First-principles data

- In adatom on a freestanding GaSe monolayer: r2SCAN+rVV10 (remark: such values missed their lab check) (0/+) thermodynamic transition level above the valence band edge 1.95 eV, (0/+) thermodynamic transition level below the conduction band edge 0.64 eV, (+1/0) charge transition level relative to the vacuum level -4.13 eV, (−/0) thermodynamic transition level above the valence band edge 2.10 eV, (−/0) thermodynamic transition level below the conduction band edge 0.49 eV, (0/-1) charge transition level relative to the vacuum level -3.99 eV